DFT results

zinc-blende cadmium telluride (No. 216), palladium interstitial defect; DD-RSH-CAM; nearest-neighbour Pd–Te distance, charge state +1 2.69 Å; nearest-neighbour Pd–Te distance, charge state 0 2.74 Å